Formula  Symmetry  Case  Functional  Result  observed
Os2Sc  Fd-3m, #227  -  r2SCAN+rVV10  crystal density 14.33 g/cm3; energy relative to the most stable decomposition products 74 meV atom⁻¹; atomization energy per atom 7.45 eV per atom; DOS at the Fermi level 0.98 per eV per atom  -
BiLaSe  P4/nmm, #129  -  r2SCAN+rVV10  crystal density 8.06 g/cm3; energy relative to the most stable decomposition products -72 meV atom⁻¹; atomization energy per atom 4.82 eV per atom; DOS at the Fermi level 0.06 per eV per atom  -
MnPZr  Pnma, #62  -  DFT (r2SCAN)  crystal density 6.62 g/cm3; energy relative to the most stable decomposition products -58 meV atom⁻¹; atomization energy per atom 5.20 eV per atom; DOS at the Fermi level 0.27 per eV per atom  -
GaGe3Ti2  Amm2, #38  -  DFT (r2SCAN)  crystal density 6.69 g/cm3; energy relative to the most stable decomposition products 4 meV atom⁻¹; atomization energy per atom 4.43 eV per atom; DOS at the Fermi level 0.31 per eV per atom  -
Zr4Ga3Ge  Pmma  -  DFT (r2SCAN)  crystal density 7.03 g/cm3; energy relative to the most stable decomposition products 23 meV atom⁻¹; atomization energy per atom 5.16 eV per atom; DOS at the Fermi level 0.53 per eV per atom  -
AcAu2Cd4  I4/mmm, #139  -  DFT (r2SCAN)  crystal density 11.28 g/cm3; energy relative to the most stable decomposition products 190 meV atom⁻¹; atomization energy per atom 2.38 eV per atom; DOS at the Fermi level 0.31 per eV per atom  -
BiSb3Te6  R3m, #160  -  r2SCAN+rVV10  crystal density 6.66 g/cm3; energy relative to the most stable decomposition products 2 meV atom⁻¹; atomization energy per atom 2.76 eV per atom  -
Cs2MgBr4  I4/mmm  -  r2SCAN+rVV10  crystal density 4.03 g/cm3; energy relative to the most stable decomposition products 14 meV atom⁻¹; atomization energy per atom 3.27 eV per atom  -
Hg8O16VZn7  C2/m, #12  -  r2SCANh  crystal density 9.25 g/cm3; energy relative to the most stable decomposition products 119 meV atom⁻¹  -
Mo32C15  P2  no spin  DFT (r2SCAN)  crystal density 9.14 g/cm3; atomization energy per atom 6.38 eV per atom; DOS at the Fermi level 0.509 per eV per atom  -
Mn2P2Sr  I4/mmm, #139  -  DFT (r2SCAN)  crystal density 4.36 g/cm3; energy relative to the most stable decomposition products -123 meV atom⁻¹; atomization energy per atom 4.00 eV per atom  -
Cu3Pd5  Cmmm, #65  -  r2SCAN+rVV10  crystal density 11.08 g/cm3; energy relative to the most stable decomposition products 17 meV atom⁻¹; atomization energy per atom 4.40 eV per atom; DOS at the Fermi level 0.91 per eV per atom  -
RbBa4Sb3O  I4/mcm  -  r2SCAN+rVV10  crystal density 5.11 g/cm3; energy relative to the most stable decomposition products -29 meV atom⁻¹; atomization energy per atom 3.90 eV per atom  -
Ba5Nb4O15  P-3m1  -  r2SCAN+rVV10  crystal density 6.31 g/cm3; energy relative to the most stable decomposition products -58 meV atom⁻¹; atomization energy per atom 6.65 eV per atom  -
CeO12Rb2Te3  R-3m, #166  -  DFT (r2SCAN)  crystal density 5.04 g/cm3; energy relative to the most stable decomposition products -47 meV atom⁻¹; atomization energy per atom 4.29 eV per atom  -
chalcopyrite Sb2SnZn  -  -  r2SCAN+rVV10  crystal density 5.72 g/cm3; energy relative to the most stable decomposition products -41 meV atom⁻¹; atomization energy per atom 2.77 eV per atom  density 5.752 g/cm³ (chalcopyrite, X-ray)
Ag16CuIn15Te24Se8  P1  -  r2SCAN+rVV10  crystal density 5.94 g/cm3; energy relative to the most stable decomposition products 20 meV atom⁻¹; atomization energy per atom 3.09 eV per atom; DOS at the Fermi level 0.27 per eV per atom  -
Hf2NZr  P63/mmc, #194  -  DFT (r2SCAN)  crystal density 10.96 g/cm3; energy relative to the most stable decomposition products 88 meV atom⁻¹; atomization energy per atom 6.76 eV per atom; DOS at the Fermi level 0.83 per eV per atom  -
CrGe2Zr  Pbam, #55  -  DFT (r2SCAN)  crystal density 7.22 g/cm3; energy relative to the most stable decomposition products -13 meV atom⁻¹; atomization energy per atom 4.72 eV per atom; DOS at the Fermi level 0.55 per eV per atom  -
Mg11ScZn  C2/m, #12  -  DFT (r2SCAN)  crystal density 2.18 g/cm3; energy relative to the most stable decomposition products 76 meV atom⁻¹; atomization energy per atom 1.86 eV per atom; DOS at the Fermi level 0.39 per eV per atom  -
Pt2AgIn  P4/mmm  -  DFT (r2SCAN)  crystal density 15.26 g/cm3; energy relative to the most stable decomposition products 22 meV atom⁻¹; atomization energy per atom 4.52 eV per atom; DOS at the Fermi level 0.25 per eV per atom  -
AgHoTe2  P-421m, #113  -  DFT (r2SCAN)  crystal density 7.44 g/cm3; energy relative to the most stable decomposition products 3 meV atom⁻¹  AgHoTe2 (tetragonal, AgGdTe2 type): density 7.6 g/cm³ (X-ray)
Cu10MgY  R3m, #160  -  DFT (r2SCAN)  crystal density 7.61 g/cm3; energy relative to the most stable decomposition products 55 meV atom⁻¹; atomization energy per atom 3.81 eV per atom; DOS at the Fermi level 0.37 per eV per atom  -
perovskite CaO3Rh  Pnma, #62  -  DFT (r2SCAN)  crystal density 5.63 g/cm3; energy relative to the most stable decomposition products 25 meV atom⁻¹; atomization energy per atom 5.10 eV per atom; DOS at the Fermi level 0.35 per eV per atom  -